Within DFT-PBE, GaSc₅N₆ in C2/m, #12 (+3% [001]/[010] shear strain) is found to have a mean distance to the nearest neighbour of 2.193 Å, a shortest distance from Sc to its first shell of neighbours of 2.193 Å and a longest distance from Sc to its first shell of neighbours of 2.282 Å.